Calculated properties

Compound; Space group; Functional; Remark; Result
MgMo2O4; Fd-3m; r2SCAN meta-GGA; -; "maximum local magnetic moment 1.46 μB; magnetisation μ_0M 0.00 T; energetic preference for ferromagnetism over the lowest-lying alternative ordering -474 meV per magnetic atom"
Sr9Pb3N2; P-3m1; r2SCAN meta-GGA; -; "maximum local magnetic moment 0.02 μB; magnetisation μ_0M 0.02 T; absolute DOS spin polarization at E_F 20 %"
Ba3CoN3; P63/m, hexagonal; r2SCAN meta-GGA; -; "maximum local magnetic moment 1.99 μB; magnetisation μ_0M 0.00 T; absolute DOS spin polarization at E_F 0.00 %; energetic preference for ferromagnetism over the lowest-lying alternative ordering -57 meV per magnetic atom"
Ho2Co15Ni2; R-3m; r2SCAN meta-GGA; 4f moments left out; "maximum local magnetic moment 1.90 μB; magnetisation μ_0M 1.30 T; absolute DOS spin polarization at E_F 65 %; energetic preference for ferromagnetism over the lowest-lying alternative ordering 137 meV per magnetic atom"